We ran r2SCAN on HSE06 geometries on the C_i defect in alpha-Al2O3 (charge +3, spin 1/2, about C1 symmetry, nucleus: Al with 6 O at 1.75 to 2.17 Å, 2.43 Å from the atom with the most spin) (remark: a lower, rearranged state exists) and found that its ²⁷Al CQ is 4.08 MHz and its net spin within the atom's Voronoi cell is 0.006 electrons.